We ran HSE06 on CuLaSTe (P2_1/c, No. 14) and found that its mean distance from La to its 4 nearest neighbours is 2.934 Å.
When a (10-10) film of Fe3Sn (about 9 Å thick) is calculated with HSE06 (remark: doubtful), the work function is 4.4 eV.
We ran LDA on the (11-20) surface plane of Pt2RhRu5 (P3m1, No. 156) (5.4 Å thin film) and found that its density of states within about 0.2 eV of the Fermi level is 1.493 states/eV per atom.
We ran PBEsol on a (10-10)-cut slab of AlMn2O6 (~8 Å thick, indexed on the ordered crystal's axes, outermost Mn replaced by Cr) and found that its largest spin moment on one atom is 1.937 μB.
When Ga2In4P5Sb (C2/m, No. 12) is calculated with rMS-RPBEl (remark: doubtful: it includes the strain energy of another functional's geometry), the energy of mixing from In2GaSb3 and In2GaP3 in the C2/m structure is 7.376 meV/atom.
We ran LAK on the (11-20) surface plane of Mg2Pb3S4Se (R-3m, No. 166) (8.0 Å thin film) (remark: doubtful: the cells may differ in a second way, such as a distortion that only some of them made, so their differences needn't come from the stated change) and found that its calculated smallest direct gap is 2.257 eV.
We ran HSE06 on the (3 1 1) surface plane of Pt3V (Pm-3m, No. 221) (3.5 Å thin film) (remark: doubtful: it includes the strain energy of another functional's geometry) and found that its surface energy is 2.2 J/m2.
When an As dopant on a Se site (site 4 of 6) in a sheet of PdSe6WZr (1 out of 18) is calculated with PBEsol (remark: doubtful), the work function is 5.2 eV.
We ran HISS on Ge substituting for Al in NbCo3Ni3Al (Amm2) (1 in 4) (remark: doubtful: the cell isn't fully relaxed) and found that its density of states within about 0.4 eV of the Fermi level is 0.312 states/eV per atom, its spin polarisation near the Fermi level is -13.16 %, its net spin moment of the cell is 21.3 μB and its largest spin moment on one atom is 1.970 μB.
We ran HSE06 on Li2VF6 (P42/mnm) (remark: doubtful) and found that its calculated widest gap near the Fermi level is 3.437 eV.
When the (1 1 0) surface plane of InV2 (I4/mmm, No. 139) (6.7 Å thin film) is calculated with LDA, the work function is 4.7 eV.
We ran AM05 on a (11-20)-cut slab of F6KPt (approximately 7 Å thick, with Cl on the outermost F sites) (remark: doubtful: the average over energy may be far from the value at the Fermi level itself, and can even change the other way) and found that its density of states within about 0.2 eV of the Fermi level is 0.702 states/eV per atom.